Computed values

Zr₂Ta₃C₅ in R-3m was studied in r²SCAN+SOC, where its density of states within about 0.4 eV of the Fermi level equals 0.265 states/eV per atom. Within PBEsol, a V_{Rh}⁰ center (5-fold site) in BaRh₆Ge₄ in P-6m2 (supercell of 33 atoms) is found to have a density of states within about 0.4 eV of the Fermi level of 0.414 states/eV per atom. Within HSE12s, an Au_{Pt} center in A15 Mo₃Pt in Pm-3n (on 1 of 8 sublattice sites) is found to have a density of states within about 0.4 eV of the Fermi level of 0.808 states/eV per atom. Within HSE06, N substituting for B in Cr2NiB2 in P4/mbm (1 in 16) is found to have a density of states within about 0.4 eV of the Fermi level of 0.456 states/eV per atom. V substituting for W (site 1 of 5) in TaW5Mo in Fmm2 (20% V) was studied in r²SCAN+SOC, where its density of states within about 0.4 eV of the Fermi level equals 0.538 states/eV per atom. Sr₅Al₆ in P-6m2 was studied in HISS, where its density of states within about 0.4 eV of the Fermi level equals 0.501 states/eV per atom. Within r²SCAN+SOC, a V_{Mg}⁰ center in MgLaPd₂Zn in I-4m2 (supercell of 25 atoms) is found to have a density of states within about 0.4 eV of the Fermi level of 0.472 states/eV per atom. Within HISS, Ca₃InNSb₂ in Immm is found to have a density of states within about 0.4 eV of the Fermi level of 0.054 states/eV per atom.